NiPd4CuGa2 (space group P4/mmm); r2SCAN (remark: elastically unstable); ρ_calc: 10.5 g cm⁻³
InGeTe (space group R-3m); HSE06; theoretical fundamental gap including spin–orbit effects: 0.00 eV
Cs₂NaInP₂ (space group Ibam); r2SCAN+rVV10; me* along a: 0.41 m_e; electron effective mass along the c axis: 0.60 m_e; electron m* (∥ b): 1.5 m_e
NaCaGeO₃(OH) (space group P2₁); r2SCAN; principal component of the electric field gradient at the hydrogen site: 1.90 ×10²¹ V/m²; asymmetry parameter of the electric field gradient at H: 0.17; magnitude of CQ(H): 0.131 MHz; highest H NQR frequency: 0.104 MHz
Ba₆PdS₅ (space group C2/m); r2SCAN; band gap Eg neglecting spin-orbit coupling (r2SCAN): 1.87 eV
MnPd₈Al₂ (space group Immm); r2SCAN; formation enthalpy: -0.6 eV/atom
KPuVBr₆ (space group P3̄1c); r2SCAN+U; absolute local spin moment on Pu including SOC: 4.66 μB; absolute local spin moment on V including SOC: 2.61 μB; net spin moment with SOC: 7.86 μB per formula unit
Na₂Mn(SO₄)₂ (space group C2/c); r2SCAN+U; formation enthalpy: -2.0 eV/atom; vs expt.: Na2Mn(SO4)2 (phase not stated): formation enthalpy = -585.5 kcal/mol (298 K)
Ca₅Pd₄Au (space group P4/mmm); r2SCAN; DOS(EF): 0.35 per eV per atom
KAcS₂ (space group R3̄m); r2SCAN+SOC; magnitude of the valence-band spin splitting: 0.00 meV; valence-band spin-splitting coefficient α: 0.00 eV Å; conduction band spin-splitting energy: 0.00 meV; SOC-induced spin-splitting parameter α (conduction band): 0.00 eV Å
PdC8O2N2H10I2 (space group P-1); r2SCAN+rVV10; principal component of the electric field gradient at the nitrogen site: -4.40 ×10²¹ V/m²; asymmetry parameter of the electric field gradient at N: 0.26; magnitude of CQ(N): 2.17 MHz; highest N NQR frequency: 1.77 MHz; principal component of the electric field gradient at the oxygen site: 13.6 ×10²¹ V/m²; asymmetry parameter of the electric field gradient at O: 0.07
C₈H₈BrN₃O₂S (space group P1̄); r2SCAN+rVV10; theoretical energy gap: 3.1 eV
UVF6 (space group Fm-3m); r2SCAN+U shifted to the HSE06 gap; long-wavelength limit of the optical refractive index n∞: 1.59; high-frequency dielectric constant ε∞: 2.54; refractive index at 589 nm: 2.54; direct-transition absorption onset at α = 1 × 10⁴ cm⁻¹: 2.09 eV; theoretical E_onset − Eg: 0.02 eV; direct-transition absorption onset at α = 10 × 10⁴ cm⁻¹: 2.13 eV
Sc₂HfNbO (space group P4/mmm); r2SCAN; principal component of the electric field gradient at the scandium site: 1.75 ×10²¹ V/m²; asymmetry parameter of the electric field gradient at Sc: 0.57; magnitude of CQ(Sc): 9.31 MHz; highest Sc NQR frequency: 1.93 MHz; principal component of the electric field gradient at the hafnium site: 1.41 ×10²¹ V/m²; asymmetry parameter of the electric field gradient at Hf: 0.00
SrIr₂InSn (space group P4/nmm); r2SCAN; shear elastic modulus: 36.6 GPa; modulus of elasticity in tension: 99.1 GPa; transverse contraction ratio: 0.35; ρ_calc: 10.6 g cm⁻³; bulk modulus B: 111 GPa; Ranganathan–Ostoja-Starzewski anisotropy index: 0.16
CaNiGaSi (space group R3m); r2SCAN; formation enthalpy: -0.5 eV/atom
BaAl₂Si₂ (space group Pnma); r2SCAN; minimum aluminum–silicon bond distance d_min: 2.51 angstrom; minimum barium–silicon bond distance d_min: 3.27 angstrom
SnSbS₂Br (space group P2₁/m); r2SCAN+rVV10 shifted to the HSE06 gap; theoretical E_onset − Eg: 0.56 eV; direct-transition absorption onset at α = 10 × 10⁴ cm⁻¹: 2.95 eV; coefficient of direct absorption for 589 nm light: 0.093 per μm; limiting efficiency of a 0.5-micrometre-thick solar cell based on the direct absorption spectrum: 12.6 %
SrCa₈Ir₂ (space group C2/m); r2SCAN; bulk modulus B0: 20 GPa
Ce₃ReN₆ (space group Cmc2₁); r2SCAN; ρ × λ (worst axis): 361 ×10⁻¹⁶ Ω m²; transport spin polarization Pt: 100 %
scheelite-type potassium periodate; r2SCAN; formation enthalpy: -0.8 eV/atom; vs expt.: formation enthalpy = -0.807 eV/atom (298 K)
TaMo₂Fe₉ (space group R3̄m); r2SCAN; saturation magnetisation μ_0M_s: 1.58 T; spin polarisation at the Fermi level: 15 %
Ni₃OF₅ (space group P2₁); HSE06; largest unsigned sphere-projected magnetic moment among nickel sites: 1.80 μB; largest unsigned sphere-projected magnetic moment among oxygen sites: 0.82 μB
YHf₃Pd₁₂ (space group P4/mmm); r2SCAN; 4d-projected electron count per Y site in the occupied bands: 2.0; occupied Y 4d band centre relative to EF: -3.06 eV; 5d-projected electron count per Hf site in the occupied bands: 2.7; occupied Hf 5d band centre relative to EF: -3.50 eV; 4d-projected electron count per Pd site in the occupied bands: 9.3; occupied Pd 4d band centre relative to EF: -3.37 eV